Simulation summary

| Crystal | Space group | Case | Functional | Remark | Result |
|---|---|---|---|---|---|
| 3C-silicon carbide | - | hafnium-on-carbon substitution, net charge +2, off-centre Hf in the optimised geometry, akin to an interstitial with an adjacent vacancy, scattering by mobile carriers omitted | PBEsol (partly with r2SCAN force constants) + T-matrix and Boltzmann transport | the same calculation in r2SCAN missed its lab check on dopants that give free carriers; the defect's scattering is probably a little low; may not be converged in the phonon mesh; from a small supercell, whose images affect the defect strongly | threshold defect concentration (10% decrease in lattice thermal conductivity κ_lat, 300 K) 7.7e+17 cm⁻³; threshold defect concentration (50% decrease in lattice thermal conductivity κ_lat, 300 K) 1.6e+19 cm⁻³ |
| indium gallium zinc oxide | R3m | arsenic-on-indium substitution, ordered host, defect charge +2, carrier scattering of phonons omitted, direction-averaged | PBEsol (partly with r2SCAN force constants) + T-matrix and Boltzmann transport | the same calculation in r2SCAN missed its lab check on dopants that give free carriers; the defect's scattering is probably a little low; the real, disordered material conducts heat much less well | threshold defect concentration (10% decrease in lattice thermal conductivity κ_lat, 300 K) 6.6e+19 cm⁻³ |